We ran DFT-HSE06 on Ti on Ga's site in zinc-blende GaAs (space group F-43m) (charge -1, spin 1, about Td symmetry) and found that its summed spin population Σρ(As) is 0.12 electrons, its summed spin population Σρ(Ga) is 0.15 electrons and its summed spin population Σρ(Ti) is 1.73 electrons.

When As replacing Si adjacent to vanadium replacing Si in 4H-carborundum (4H polytype, charge 0, spin 1, on the hexagonal site of Si and the quasi-cubic site of Si, about Cs symmetry) is calculated with DFT-HSE06, the summed spin population Σρ(As) is 0.01 electrons, the summed spin population Σρ(C) is 0.02 electrons, the summed spin population Σρ(Si) is 0.10 electrons and the summed spin population Σρ(V) is 1.87 electrons.